At the AM05 level, TaNb2Ru3GeSi2 in Amm2 (remark: doubtful: it includes the strain energy of another functional's geometry) shows an alloy formation enthalpy from the P-62m parent compounds Ta3Ru3GeSi2 and Nb3Ru3GeSi2 of -0.867 meV/atom.